DFT results

Calculations on the (110) Ti<sub>5</sub>Fe<sub>4</sub>Rh surface (P4/mmm, no. 123) (8.3 Å slab) with r2SCAN (remark: doubtful) yield a surface energy γ of 2.27 J m⁻². Calculations on the (100) surface of Pt3Au2Cu4 (C2/m) (12.0 Å film) with PET-MAD-S 1.6 (machine-learned potential) yield a surface energy γ of 1.69 J m⁻². Calculations on the (100) surface of SrAuP (I41md) (6.4 Å film) with MACE-MPA-0 (machine-learned potential) yield a surface energy γ of 0.84 J m⁻². With PBEsol, we obtain for the (11-20) MgZr<sub>2</sub>N surface (R3m, no. 160) (9.8 Å slab) a surface energy γ of 1.74 J m⁻². Calculations on the (100) surface of In4GaTe4Se (Imm2) (8.5 Å film) with HSE06 (remark: doubtful: it includes the strain energy of another functional's geometry) yield a surface energy γ of 0.23 J m⁻². Calculations on the (110) surface of Sc5NiAg4 (P4/mmm) (9.3 Å film) with SOGGA (remark: doubtful: it includes the strain energy of another functional's geometry) yield a surface energy γ of 1.32 J m⁻². With HSEsol, we obtain for the (10-10) surface of La3Pt2NiSn3 (P-62m) (19.7 Å film) (remark: doubtful: it includes the strain energy of another functional's geometry) a surface energy γ of 1.26 J m⁻². Calculations on the (010) TaNi<sub>4</sub>Ga surface (C2/m, no. 12) (3.9 Å slab) with HSEsol (remark: doubtful: it includes the strain energy of another functional's geometry) yield a surface energy γ of 2.74 J m⁻².